Computed values

GGA-PBE predicts that Hf1 Li2 Mo1 O6 [No. 146] has an E_f of -2.52 eV/atom.
GGA-PBEsol predicts that a 2D sheet of Sc2 Se2 Te1 has an E_f of -1.47 eV/atom.
PBE+D3 gives Ag1 Cu1 Hg1 I4 [No. 16] an E_f of -0.45 eV/atom.
GGA-PBE predicts that Al1 Ga3 P1 Sb3 [No. 8] has an E_f of -0.20 eV/atom.
PET-OMat-S (machine-learned potential) gives Hf1 N4 Ti1 Zr2 [No. 12] an E_f of -1.79 eV/atom.
WC gives C1 Hf1 N1 V1 [No. 160] (remark: doubtful: it includes the strain energy of another functional's geometry) an E_f of -1.13 eV/atom.
GGA-PBEsol predicts that TaRuN2 [P-6] has an E_f of -0.32 eV/atom.
GGA-PBE predicts that ordered In0.5Sc0.5N [No. 156] (P3m1-ordered, unlike-pair fraction 12%) (remark: doubtful: it includes the strain energy of another functional's geometry) has an E_f of -0.81 eV/atom.
PET-MAD-S 1.6 (machine-learned potential) gives In5PBiSb3 [R3m] an E_f of -0.19 eV/atom.
GGA-PBE predicts that Mo1 S2 Se2 Sn1 [No. 156] (remark: doubtful: it includes the strain energy of another functional's geometry) has an E_f of -0.30 eV/atom.
GGA-PBEsol predicts that Na1 Pt2 S3 [No. 166] has an E_f of -0.64 eV/atom.
GGA-PBE gives Ga1 In2 Sb3 [No. 156] (remark: doubtful: it includes the strain energy of another functional's geometry) an E_f of -0.11 eV/atom.